gas-phase dissociative electron attachment e⁻ + MgCp(SiMe3) → Mg(SiMe3) + Cp⁻; ωB97M-V//ωB97X-D3(BJ) (remark: not checked against measurements); Eth (thermochemical, 0 K) 1.89 eV
gas-phase dissociative electron attachment e⁻ + GaMe3(thf) → GaMe2(thf) + CH3⁻, thf: tetrahydrofuran; B2GP-PLYP-D3(BJ)//ωB97X-D3(BJ) (remark: not checked against measurements); Eth (thermochemical, 0 K) 3.40 eV
gas-phase dissociative electron attachment e⁻ + PtCl2(PMe3) → PtCl2⁻ + PMe3; r2SCAN-D4//ωB97X-D3(BJ) (remark: not checked against measurements); Eth (thermochemical, 0 K) -0.28 eV
the gas-phase dissociative electron attachment e⁻ + SnCl2(SMe2) → SnCl(SMe2) + Cl⁻; CCSD(T)//ωB97X-D3(BJ) (remark: not checked against measurements); Eth (thermochemical, 0 K) 0.50 eV
the gas-phase dissociative ionization e⁻ + ScPhCl2 → ScCl2⁺ + Ph + 2 e⁻; B2GP-PLYP-D3(BJ)//ωB97X-D3(BJ) (remark: not checked against measurements); Eth (thermochemical, 0 K) 10.71 eV
dissociative electron ionisation of an isolated AuCl(PF3) molecule into AuCl⁺, neutral PF3 and 2 outgoing electrons; CCSD(T)//ωB97X-D3(BJ) (remark: not checked against measurements); Eth (thermochemical, 0 K) 12.76 eV
gas-phase ion-pair formation e⁻ + MnCp(CO)(OH2) → MnCp(CO)⁻ + H2O⁺ + e⁻; r2SCAN-D4//ωB97X-D3(BJ) (remark: not checked against measurements; a ground state's spin is unsure); Eth (thermochemical, 0 K) 11.71 eV
the gas-phase ion-pair formation e⁻ + BMe2(NEt2) → BMe2⁻ + NEt2⁺ (rearranged) + e⁻; CCSD(T)//ωB97X-D3(BJ) (remark: not checked against measurements); Eth (thermochemical, 0 K) 10.29 eV
gas-phase ion-pair formation e⁻ + NbF4(NEtMe) → NbF4⁻ + NEtMe⁺ (rearranged) + e⁻; B2GP-PLYP-D3(BJ)//ωB97X-D3(BJ) (remark: not checked against measurements); Eth (thermochemical, 0 K) 6.82 eV
gas-phase dissociative ionization e⁻ + ScCp2H → ScCp2⁺ + H + 2 e⁻; ωB97M-V//ωB97X-D3(BJ) (remark: not checked against measurements); Eth (thermochemical, 0 K) 8.05 eV
gas-phase electron-impact dissociative ionization e + WCl5(NiPr2) → WCl4(NiPr2)⁺ + Cl + 2e; B2GP-PLYP-D3(BJ)//ωB97X-D3(BJ) (remark: not checked against measurements); Eth (thermochemical, 0 K) 9.38 eV
the gas-phase dissociative ionization e⁻ + RhCp(vtms)(CO) → Rh(vtms)(CO)⁺ (rearranged) + Cp + 2 e⁻, vtms: vinyltrimethylsilane; PBE0-D3(BJ)//ωB97X-D3(BJ) (remark: not checked against measurements); Eth (thermochemical, 0 K) 9.87 eV